Simulation summary

r²SCAN+U predicts that KLi2NpBr6 (R3) has a net magnetization of 0.40 Bohr magnetons per atom.
r2SCAN gives NiZn8Ga2 (C2/m) a Ni 3d electron count per atom (filled states) of 9.1, a DOS-weighted average of E − EF over occupied Ni 3d states of -1.85 eV, a Zn 3d electron count per atom (filled states) of 10, a DOS-weighted average of E − EF over occupied Zn 3d states of -7.81 eV, a Ga 4s electron count per atom (filled states) of 1.7 and a DOS-weighted average of E − EF over occupied Ga 4s states of -6.58 eV.
r²SCAN+rVV10 predicts that Ra2NpS6 (P42/nmc) has a Np 6d electron count per atom (filled states) of 2.4, a Np 5f electron count per atom (filled states) of 4.0, a Np 5f-band center vs. VBM (occupied states) of -0.86 eV, a S 3p electron count per atom (filled states) of 4.7 and a S 3p-band center vs. VBM (occupied states) of -2.54 eV.
r2SCAN gives Sc5HfRh4 (P4/mmm) a shear modulus G of 53.6 GPa, a Young's modulus of 141 GPa, a Poisson coefficient of 0.31, a ρ of 7.58 g/cm3, an incompressibility K of 124 GPa and an elastic anisotropy (universal index) of 0.06.
r²SCAN+rVV10 gives C8H22I6N2 (P-1) a distance to the convex hull of 42 meV/atom, a cohesive energy Ec of 3.70 eV per atom, a ρ of 2.96 g/cm3 and an E_form (SOC) of -0.238 eV per atom.
r2SCAN predicts that BaGaN (C2/m) has an elastic constant C46 of -3.7 GPa.
r2SCAN predicts that Ni5Pt2GaSi2 (P4/mbm) has a L* value of 81, a CIE 1976 a* coordinate of 0.00, a yellowness (b*) of 4 and a C* (CIELAB color) of 4.
r2SCAN predicts that LaIr2Zn2B (P4/mmm) has a L* value of 72, a CIE 1976 a* coordinate of 3, a yellowness (b*) of -1 and a C* (CIELAB color) of 3.